First-principles data

formula	symmetry	case	method	remark	result
atom of iodine bound to the aluminum-terminated (110) face of Al3Ti already covered with 5.7 Al(CH3) units per square nanometer	-	in-plane cell area 1.4 nm²	rev-vdW-DF2	the layer has a lower arrangement that the search missed; the search may have missed a lower arrangement of the layer	shortest interfacial I–Al bond, adsorbate I to surface Al 2.75 Å
Ruddlesden-Popper Sr5Zr4O13	-	stress-free, space group Cmc21, the ideal Ruddlesden-Popper cell's axes a ≤ b	GGA-PBEsol	-	a 4.098 Å; unit cell parameter b 4.098 Å; cell length c 37.103 Å; volume per formula unit 311.58 Å^3
antipolar o-Hf0.5Zr0.5O2 (Pbca) doped with 3.12 cat.% Sc and with H on 1.56% of the anion sites	-	0 GPa, Zr16Hf15ScO63H quasirandom supercell, single configuration	DFT-LDA	not checked against measurements	shortest axis of the pseudocubic unit cell 4.966 Å; middle pseudocubic lattice parameter 5.018 Å; largest pseudocubic lattice parameter 5.189 Å
single Fe adatom on the Hf(0001) surface	-	-	transition-state theory on RPBE with PBEsol's prefactor	the same calculation in r2SCAN+rVV10 missed its lab check on barriers; the adatom is metastable, as it's lower once it enters or rearranges the surface; functionals disagree on its spin; the slab's magnetism may be an artefact; only a scale, as the barrier is under 3 kT	single-path hopping rate in the most favorable direction at 400 °C 5.8e+11 s⁻¹
amorphous InGaZnO4 cooled from the melt at 3 K/ps	-	In atom (with a share of the trapped electrons; neighbours O at 2.20, 2.27, 2.28, 2.29 and 2.41 Å; nearest metal Ga at 2.86 Å; 1.78 Å from the defect) at an O vacancy with one H 2.3 Å away (charge -1; as H on metal; the missing O was bonded to 2 In and 1 Ga; the metals nearest to the vacant site are Ga at 1.4 Å, In at 1.8 Å, In at 2.2 Å, Ga at 3.3 Å and Zn at 3.5 Å)	LAK ΔSCF on r2SCAN geometries	not checked against measurements; a learned potential made the glass; metals trap two of the electrons, and in HSE06 such forms are almost never as stable as charge +1; without the cell's charged background, about 0.2 eV higher per unit of positive charge	ΔEB(In 3d) with respect to the pristine-film In average 0.07 eV
gallium mononitride	-	As–P defect pair (AsN–PN), q = 0, point group C1	RPBE at r2SCAN's lattice	-	mean separation of the defect's phosphorus atom from 4 neighbouring gallium atoms 2.198 Å
reaction MoH2(EtCp)2* → MoH2(cyclo[C(CHCH3)CHCHCHCH])(EtCp)* + H* on Mo(110) precovered with 1.7 (EtCp) per nm²	-	in-plane cell area 1.75 nm²	rev-vdW-DF2	this method missed its lab check on clean surfaces' barriers	ETS relative to the gas-phase reactant -3.15 eV; ΔEa,app (covered − clean), with gas-phase reference states 1.31 eV
second TS of Si-N bond scission by the OH⁻ ion in aqueous solution (SiF3-N(SiH3)2 cluster model of silicon nitride)	-	1 further explicit water, etchant at 1 mol/L, associative path; at this point: Si-N breaks and 2 H transfers	ωB97M-V/SMD//B3LYP-D4	-	Si–N(leaving group) Wiberg bond index 0.43; intrinsic atomic orbital partial charge on the central silicon atom 1.98 e; IAO charge on the leaving N -1.17 e
aminated monoclinic HfO2(001), with 3.8 bridging NH2 and 3.8 bridging OH per nm², then modified (added HF: 0.9 per nm²)	-	recoil ejection of F from the surface, F bonded to 2 Hf atoms of the slab and 1.60 Å lower than the highest atom, initial velocity along the outward normal, 1.06 nm² supercell, T = 0 K	r2SCAN+rVV10 on r2SCAN geometries	not checked against measurements	energy cost of removing a neutral fluorine atom with all atomic positions fixed 7.53 eV
hafnium zirconate	Pc, No. 7	Co substitutional on Hf (CoHf), polar orthorhombic phase, Hf and Zr in alternate (001) planes, charge -2, spin 3/2, about C1 symmetry, nucleus: Zr with 7 O at 1.98 to 2.29 Å, 3.6 Å from the atom with the most spin	DD-PBE0 on HSE06 geometries	hardly checked against measurements for such a metal; the isotropic part is numerically unsure by about 3 MHz; the isotropic part lacks core polarization	⁹¹Zr isotropic hyperfine coupling constant -0.55 MHz
gaseous RhMe(CO)	-	name: carbonyl(methyl)rhodium	binary-encounter-Bethe (BEB) theory on G0W0 levels//ωB97X-D3(BJ)	not checked against measurements	Maxwellian electron-impact ionization rate coefficient at Te = 2 eV 9e-16 m³/s; Maxwellian electron-impact ionization rate coefficient at Te = 3 eV 5.2e-15 m³/s; Maxwellian electron-impact ionization rate coefficient at Te = 5 eV 2.6e-14 m³/s; Maxwellian electron-impact ionization rate coefficient at Te = 10 eV 1.1e-13 m³/s
amorphous indium gallium zinc oxide with an atomic ratio of In:Ga:Zn = 1:4:1	-	O atom (bonded to 1 In and 2 Ga at 1.82 to 2.16 Å), pristine, quenched model 7	HSE06 on r2SCAN geometries	such values missed their lab check; a learned potential made the glass	C_Q(¹⁷O) 5.21 MHz
A-type lanthanum sesquioxide	-	Hf–O defect pair (Hf_La–O_i), charge 0, spin 1/2, about Cs symmetry, nucleus: Hf with 5 O at 2.00 to 2.11 Å, part of the defect, 3.32 Å from the atom with the most spin	DD-PBE0 on HSE06 geometries	this charge is never the stable one	spin density integrated over the atom's Voronoi cell 0.000 electrons
H-terminated Ge(100)-(2×1) (one H per dimer atom)	-	Cl atom (in ClFH; bonded to H and F) of reacted ClF3 (split into ClF (on H) and 2 × F (on Ge)), coverage = 0.78/nm2	HSE06 ΔSCF on r2SCAN+rVV10 geometries	other products may be lower; less sure, as electrons probably drifted into a level that the hole pulls down	Cl 2p3/2 binding energy (referenced to the vacuum level of the adsorbate-free surface, calibrated to one measured line) 204.07 eV
amorphous In-Zn oxide (In:Zn = 1:1)	-	In atom (bonded to 6 O at 2.08 to 2.45 Å), defect-free, quenched sample 5	r²SCAN	such values missed their lab check, which had only other elements; a learned potential made the glass	quadrupole coupling constant C_Q of ¹¹⁵In 156 MHz; η (EFG) 0.56
Al0.25Ga0.75N(0001)–Al2O3 interface structure	-	N atom (bonded to 2 Al at 1.92 to 1.99 Å and 2 Ga at 1.94 to 1.96 Å; 3.2 Å from the defect's centre; 0.8 Å into the Al0.25Ga0.75N from the interface at the N face (000-1) of Al0.25Ga0.75N) at an N dangling bond (backed by three Ga) with O in place of the N (charge 0; 1.2 Å into the Al0.25Ga0.75N from the interface at the N face (000-1) of Al0.25Ga0.75N) in a stack	PBEsol ΔSCF on HSE06 geometries	atoms' shifts narrowly missed their lab check; one small model of the interface; the glass has partly ordered	N 1s BE shift (reference: mean line position inside defect-free Al0.25Ga0.75N) 0.05 eV; initial-state component of the N 1s binding-energy shift, referenced to the average peak position inside the pristine Al0.25Ga0.75N -0.08 eV; core-hole relaxation part of the N 1s chemical shift with respect to the mean line inside the defect-free Al0.25Ga0.75N 0.13 eV